When B1 SnC is calculated with DFT-PBE, the volume is 14 Å³/atom.

We ran SevenNet-l3i5 (machine-learned potential) on Ni2Pd5Co3 (P3m1) and found that its bulk modulus is 189 GPa.

When 2H-MoTe2 (P63/mmc) is calculated with vdW-DF-cx, the electron effective mass is 0.48 m_e.

When Ge7Si (P3m1) is calculated with MACE-MPA-0+D3(BJ) (machine-learned potential), the formation energy is 0.0 eV/atom.